Computed values

Calculations on Li7Mg in P-6m2 with PBEsol (remark: doubtful: the k-mesh, or the interpolation on it, may be too coarse) yield a lattice constant c of 5.031 Å, a density of 0.753 g/cm³, a mean distance to the nearest neighbour of 3.029 Å, a shortest distance from Li to its first shell of neighbours of 3.020 Å and a longest distance from Li to its first shell of neighbours of 3.072 Å.
With PBE, we obtain for AlBN2 in P-4m2 (-2% biaxial strain in the (100) plane) a lattice constant c of 4.058 Å, a density of 3.443 g/cm³, a mean distance to the nearest neighbour of 1.679 Å, a shortest distance from N to its first shell of neighbours of 1.621 Å, a longest distance from N to its first shell of neighbours of 1.836 Å and a strain normal to the (100) plane of 0.842 %.
In the lab, unstrained O2Si (β-quartz, P6222) shows a = 5.01, c = 5.47 Å and a density of 2.53 g/cm³ (high-temperature phase). With PBE, we obtain for high quartz (O2Si) (under uniaxial strain of -1% in the [11-20] direction) a lattice constant c of 5.617 Å, a density of 2.380 g/cm³, a mean distance to the nearest neighbour of 1.622 Å, a shortest distance from Si to its first shell of neighbours of 1.621 Å, a longest distance from Si to its first shell of neighbours of 1.623 Å and a mean transverse strain of 0.324 %.
With r²SCAN, we obtain for rhombohedral CCrMoSi in R3m (remark: doubtful) a lattice constant c of 19.03 Å.
Calculations on Zr3Ti3C4 in P3m1 with PBEsol (remark: doubtful) yield a lattice constant c of 15.73 Å.
With PBEsol, we obtain for tetragonal AsGa2P in P-4m2 (biaxial ε∥ = -0.5%, (100) plane) a lattice constant c of 11.02 Å, a density of 4.808 g/cm³, a mean distance to the nearest neighbour of 2.387 Å, a shortest distance from As to its first shell of neighbours of 2.423 Å, a longest distance from As to its first shell of neighbours of 2.429 Å and a strain normal to the (100) plane of 0.279 %.
Calculations on tetragonal MoO6W in P4/n (under uniaxial strain of -2% in the [100] direction) with PBEsol yield a lattice constant c of 7.967 Å, a density of 5.879 g/cm³, a mean distance to the nearest neighbour of 1.814 Å, a shortest distance from Mo to its first shell of neighbours of 1.729 Å, a longest distance from Mo to its first shell of neighbours of 1.893 Å and a mean transverse strain of 0.235 %.
Calculations on rhombohedral Li2NbO6Ta in R3 (under uniaxial strain of -0.8% in the [11-20] direction) with PBEsol yield a lattice constant c of 13.82 Å, a density of 6.090 g/cm³, a mean distance to the nearest neighbour of 1.927 Å, a shortest distance from Li to its first shell of neighbours of 2.019 Å, a longest distance from Li to its first shell of neighbours of 2.280 Å and a mean transverse strain of 0.178 %.
With PBEsol, we obtain for trigonal AlInN2 in P3m1 (biaxial ε∥ = +1%, (10-10) plane) a lattice constant c of 5.503 Å, a density of 5.397 g/cm³, a mean distance to the nearest neighbour of 1.960 Å, a shortest distance from N to its first shell of neighbours of 1.877 Å, a longest distance from N to its first shell of neighbours of 2.192 Å and a strain normal to the (10-10) plane of -0.769 %.
In experiments on unstrained AlLuO3 (P63/mmc), a = 3.614, c = 10.5 Å. In experiments on unstrained AlLuO3 (perovskite, Pnma), the density is 8.34 g/cm³ (single crystal). With r²SCAN, we obtain for hexagonal AlLuO3 in P6_3/mmc (biaxial ε∥ = -1%, (10-10) plane) a lattice constant c of 11.37 Å, a density of 7.393 g/cm³, a mean distance to the nearest neighbour of 1.913 Å, a shortest distance from Al to its first shell of neighbours of 1.807 Å, a longest distance from Al to its first shell of neighbours of 1.964 Å and a strain normal to the (10-10) plane of 1.015 %.
With PBEsol, we obtain for tetragonal InN4Sc2Y in I4/mmm (under uniaxial strain of +2.25% in the [100] direction) a lattice constant c of 9.156 Å, a density of 5.782 g/cm³, a mean distance to the nearest neighbour of 2.287 Å, a shortest distance from Sc to its first shell of neighbours of 2.286 Å, a longest distance from Sc to its first shell of neighbours of 2.373 Å and a mean transverse strain of -0.507 %.
With PBE, we obtain for rhombohedral NiPtSn2Zr2 in R3m (under uniaxial strain of +3% in the [1-100] direction) a lattice constant c of 21.63 Å, a density of 8.874 g/cm³, a mean distance to the nearest neighbour of 2.678 Å, a shortest distance from Ni to its first shell of neighbours of 2.638 Å, a longest distance from Ni to its first shell of neighbours of 2.784 Å and a mean transverse strain of -0.798 %.
In experiments on unstrained In6WO12 (rhombohedral, R-3), a = 9.48, c = 8.941 Å (powder, X-ray diffraction). With r²SCAN, we obtain for In6WO12 in R-3 (-1% uniaxial strain along [1-100]) a lattice constant c of 8.996 Å, a density of 7.530 g/cm³, a mean distance to the nearest neighbour of 2.021 Å, a shortest distance from O to its first shell of neighbours of 1.927 Å, a longest distance from O to its first shell of neighbours of 2.265 Å and a mean transverse strain of 0.342 %.
With PBE, we obtain for rhombohedral Br12Cs4GaNb in R-3m (under uniaxial strain of +1% in the [1-100] direction) (remark: doubtful) a lattice constant c of 38.93 Å.
Calculations on tetragonal BaO6SrTi2 in P4mm (under uniaxial strain of -1.2% in the [100] direction) with PBE yield a lattice constant c of 8.245 Å, a density of 5.410 g/cm³, a mean distance to the nearest neighbour of 2.068 Å, a shortest distance from O to its first shell of neighbours of 1.806 Å, a longest distance from O to its first shell of neighbours of 1.993 Å and a mean transverse strain of 0.542 %.
Calculations on CoPtAsI in P3m1 with PBE (remark: doubtful) yield a lattice constant c of 6.570 Å.
Calculations on tetragonal N5Nb2Ti2V in I4mm (biaxial ε∥ = +1%, (100) plane) with PBEsol yield a lattice constant c of 21.56 Å, a density of 6.816 g/cm³, a mean distance to the nearest neighbour of 2.096 Å, a shortest distance from Nb to its first shell of neighbours of 2.083 Å, a longest distance from Nb to its first shell of neighbours of 2.244 Å and a strain normal to the (100) plane of -0.846 %.
Measurements on unstrained NTa (ε, hexagonal, P-62m) find a = 5.191, c = 2.906 Å and a density of 13800 kg/m³. With r²SCAN, we obtain for ε-NTa in P-62m (biaxial ε∥ = +1.5%, (10-10) plane) a lattice constant c of 2.957 Å, a density of 13.90 g/cm³, a mean distance to the nearest neighbour of 2.090 Å, a shortest distance from Ta to its first shell of neighbours of 2.040 Å, a longest distance from Ta to its first shell of neighbours of 2.194 Å and a strain normal to the (10-10) plane of -0.992 %.
With PBE, we obtain for tetragonal GeO8SiZr2 in I-4 (biaxial ε∥ = -2%, (100) plane) a lattice constant c of 10.45 Å, a density of 5.590 g/cm³, a mean distance to the nearest neighbour of 1.794 Å, a shortest distance from Zr to its first shell of neighbours of 2.115 Å, a longest distance from Zr to its first shell of neighbours of 2.328 Å and a strain normal to the (100) plane of 1.682 %.
With PBE, we obtain for tetragonal Al3Ru3Ti2 in P-4m2 (biaxial ε∥ = +0.8%, (100) plane) a lattice constant c of 8.221 Å, a density of 6.782 g/cm³, a mean distance to the nearest neighbour of 2.662 Å, a shortest distance from Ti to its first shell of neighbours of 2.645 Å, a longest distance from Ti to its first shell of neighbours of 2.954 Å and a strain normal to the (100) plane of -1.186 %.
With PBE, we obtain for trigonal Hg2Se2SnTe in P3m1 (at 1.5 gigapascals) (remark: doubtful) a lattice constant c of 10.21 Å.
Calculations on rhombohedral Mg2O6SiTi in R3 (biaxial ε∥ = -0.8%, (10-10) plane) with r²SCAN yield a lattice constant c of 13.44 Å, a density of 3.918 g/cm³, a mean distance to the nearest neighbour of 1.847 Å, a shortest distance from Mg to its first shell of neighbours of 2.001 Å, a longest distance from Mg to its first shell of neighbours of 2.161 Å and a strain normal to the (10-10) plane of 0.524 %.
Calculations on rhombohedral FeNiO3 in R32 with PBE (remark: doubtful) yield a lattice constant c of 13.40 Å.
With PBEsol, we obtain for tetragonal Ba3Bi2O6 in I4/mmm (remark: doubtful) a lattice constant c of 20.14 Å.
When unstrained Ba2CuHgO4 (P4/mmm) is measured, a = 3.878, c = 9.507 Å. Calculations on tetragonal Ba2CuHgO4 in P4/mmm (under uniaxial strain of +0.5% in the [100] direction) with PBEsol yield a lattice constant c of 9.565 Å, a density of 6.990 g/cm³, a mean distance to the nearest neighbour of 2.139 Å, a shortest distance from Ba to its first shell of neighbours of 2.697 Å and a longest distance from Ba to its first shell of neighbours of 2.887 Å.
Calculations on tetragonal Ag4Na4SSe2Te in I4mm (under uniaxial strain of -0.8% in the [100] direction) with LDA yield a lattice constant c of 14.22 Å, a density of 5.674 g/cm³, a mean distance to the nearest neighbour of 2.768 Å, a shortest distance from Ag to its first shell of neighbours of 2.648 Å, a longest distance from Ag to its first shell of neighbours of 3.274 Å and a mean transverse strain of 0.277 %.
Calculations on hexagonal CrNbSe2 in P-6m2 (biaxial ε∥ = +2%, (10-10) plane) with PBEsol (remark: not the ground state) yield a lattice constant c of 8.418 Å, a density of 5.996 g/cm³, a mean distance to the nearest neighbour of 2.532 Å, a shortest distance from Nb to its first shell of neighbours of 2.577 Å, a longest distance from Nb to its first shell of neighbours of 2.595 Å and a strain normal to the (10-10) plane of -0.933 %.
With r²SCAN, we obtain for TiVC2 in R-3m (-2% biaxial strain in the (11-20) plane) a lattice constant c of 14.41 Å, a density of 5.531 g/cm³, a mean distance to the nearest neighbour of 2.062 Å, a shortest distance from Ti to its first shell of neighbours of 2.103 Å, a longest distance from Ti to its first shell of neighbours of 2.133 Å and a strain normal to the (11-20) plane of 1.091 %.
With PBEsol, we obtain for rhombohedral Co2Fe in R3m (biaxial ε∥ = +1.5%, (10-10) plane) a lattice constant c of 11.19 Å, a density of 8.560 g/cm³, a mean distance to the nearest neighbour of 2.394 Å, a shortest distance from Fe to its first shell of neighbours of 2.277 Å, a longest distance from Fe to its first shell of neighbours of 2.813 Å and a strain normal to the (10-10) plane of -1.106 %.
Calculations on hexagonal GeSi in P-6m2 (biaxial ε∥ = -1.5%, (10-10) plane) with PBE yield a lattice constant c of 6.423 Å, a density of 3.878 g/cm³, a mean distance to the nearest neighbour of 2.380 Å, a shortest distance from Ge to its first shell of neighbours of 2.405 Å, a longest distance from Ge to its first shell of neighbours of 2.471 Å and a strain normal to the (10-10) plane of 0.663 %.
With PBE+D3(BJ), we obtain for tetragonal AsF5 in I4/m (biaxial ε∥ = -1.6%, (001) plane) a lattice constant c of 3.860 Å, a density of 3.536 g/cm³, a mean distance to the nearest neighbour of 1.761 Å, a shortest distance from As to its first shell of neighbours of 1.727 Å, a longest distance from As to its first shell of neighbours of 1.930 Å and a strain normal to the (001) plane of 0.114 %.
With PBE, we obtain for tetragonal N2NbZr in P4/mmm (under uniaxial strain of +0.75% in the [100] direction) a lattice constant c of 4.511 Å, a density of 7.674 g/cm³, a mean distance to the nearest neighbour of 2.256 Å, a shortest distance from Nb to its first shell of neighbours of 2.256 Å, a longest distance from Nb to its first shell of neighbours of 2.256 Å and a mean transverse strain of -0.228 %.